First-principles data

Task: estimate the r²SCAN result for monoclinic Ta3NbO10 (tantalum niobium oxide) [Pm].
Answer: directionally averaged hole effective mass (harmonic mean) 4.870 mₑ